Computed values

hybrid DFT (HSE06) predicts that near-interfacial V_O in an amorphous Al2O3/InGaZnO4 bilayer, both layers amorphous (5.1 Å into the amorphous Al2O3 from interface 1, at a site bonded to 4 Al) (remark: one site in one model) has a net spin moment (charge state 0) of 0.00 μB and a shortest distance across the vacancy, Al-Al (charge state 0) of 2.73 Å.
r2SCAN+rVV10 with HSE06 band edges gives substitutional phosphorus on the molybdenum site in hexagonal MoTe2 (in the growth that favours it most, with chemical potentials relative to the elements of -0.53 eV for P and -0.92 eV for Mo) (remark: not checked against measurements) a formation energy with Fermi level at valence band top (charge +1) of 2.39 eV, a formation energy with Fermi level at valence band top (charge 0) of 2.68 eV, a formation energy with Fermi level at valence band top (charge -1) of 3.35 eV, a formation energy with Fermi level at valence band top (charge -2) of 4.58 eV, a formation energy with Fermi level at valence band top (charge -3) of 6.08 eV and a formation energy with Fermi level in mid gap of 2.68 eV.
CCSD(T) with measured sublimation enthalpies predicts that the reaction MoOCl4(g) + 2 H2O(g) → Mo(s) + 3/2 O2(g) + 4 HCl(g) has a reaction enthalpy at 298 K of 6.74 eV.
DFT (r2SCAN) predicts that Si:ZrO2 in the antipolar Pbca phase, 6.25 cation% Si (clamped to the polar phase's (111) plane at -1% biaxial strain, in its own lowest orientation, one quasi-random Zr30Si2O64 cell) (remark: not checked against measurements) has an energy relative to the polar Pca21 film of 26.3 meV per formula unit.